formula; method; internal W-O bond length of the adsorbate [Å]
WO((CH₃)₃CN) adsorbed on the W (110) facet; rev-vdW-DF2; 1.93